Simulation summary

ωB97M-V//ωB97X-D3(BJ) predicts that gaseous GaCl2(NiPr2) (name: dichloro(diisopropylamido)gallium) has a Ga 4s character of the excess-electron orbital in the relaxed anion of 32 %, a Ga 4p character of the excess-electron orbital in the relaxed anion of 24 %, a Cl 3p character of the excess-electron orbital in the relaxed anion of 19 %, a N 2p character of the excess-electron orbital in the relaxed anion of 14 %, a residual weight of the relaxed anion's extra-electron orbital after projecting out the occupied free-atom shells of 6 % and a root-mean-square radius of the excess electron's orbital at the optimized anion geometry of 2.1 angstrom.